First-principles data

## TaF3 adsorbed on the N termination of epsilon-TaN(10-11)
r2SCAN+rVV10//rev-vdW-DF2 results
remark: the same calculation in rev-vdW-DF2 missed its lab check
adsorption energy (negative values indicate binding): -5.39 eV
formation energy w.r.t. Ta(s) + HF(g) + H2(g): -6.07 eV

## InGaZnO4 (P2/m), Os_Ga center, cation-ordered cell, M = 2 μB at charge +3, M = 1 μB at charge +2
DFT-HSE06 results
configuration-coordinate difference ΔQ between the q = +3 and q = +2 equilibrium geometries: 2.49 amu^½ Å
ΔR_max between charge states +3 and +2: 0.21 Å